Calculated properties

ordered Sn₀.₅Ge₀.₅O₂(001) slab [I4₁/a], 5.4 Å film | rigid-ion Morse (force field) | surface energy: 1.0 J/m2
MgZnO2 [R-3m], (10-10) surface, 3.5 Å film | rigid-ion Morse (force field) | surface energy: 1.8 J/m2